First-principles data

La7SbSe5 (Cmcm, No. 63) by r2SCAN+rVV10 => heat of formation -1.96 eV atom⁻¹
P2TeS6 (R3, No. 146) by r2SCAN+rVV10 => pressure derivative of the band gap -37.9 meV/GPa, theoretical V(dE_g/dV) 0.72 eV, theoretical direct band gap deformation potential ∂E_g,dir/∂ln V 0.27 eV, bulk modulus 18.9 GPa
TaV2C (Cmcm) by r2SCAN meta-GGA => heat of formation -0.44 eV atom⁻¹
CaNiGeSi (Cmcm, No. 63) by r2SCAN meta-GGA => intraband plasma frequency 4.85 eV, Fermi velocity v_F (rms) 6.38 ×10⁵ m/s, ρλ 14.0 ×10⁻¹⁶ Ω m², lowest Drude plasma frequency 3.84 eV, highest plasma frequency ω_p in any direction 5.53 eV, figure of merit ρλ along the optimal transport axis 10.6 ×10⁻¹⁶ Ω m²
KTl3Cl4 (Cmmm) by r2SCAN+rVV10 => hole eff. mass (a direction) 0.45 m₀, effective mass of holes in the b direction 0.46 m₀, effective mass of holes in the c direction 0.47 m₀
BaSrAgGe (F-43m, No. 216) by r2SCAN meta-GGA => Ba 5p orbital occupancy per atom 6.0, mean energy of the filled barium 5p states measured from the Fermi level -13.38 eV, Ag 4d orbital occupancy per atom 9.9, mean energy of the filled silver 4d states measured from the Fermi level -4.44 eV, Ge 4s orbital occupancy per atom 1.8, mean energy of the filled germanium 4s states measured from the Fermi level -7.24 eV
CsLi2TlCl6 (Cm) by r2SCAN+rVV10 => mean Bader basin volume V_Bader of Cs 37.4 Å^3, mean Bader basin volume V_Bader of Li 3.7 Å^3, mean Bader basin volume V_Bader of Tl 18.0 Å^3, mean Bader basin volume V_Bader of Cl 32.8 Å^3
Zr3Ir2PdAl3 (P-62m, No. 189) by r2SCAN meta-GGA => shear modulus of elasticity 63.1 GPa, tensile modulus 168 GPa, Poisson's ratio σ 0.33, mass density 8.96 g/cm^3, bulk modulus 166 GPa, universal anisotropic index 2.0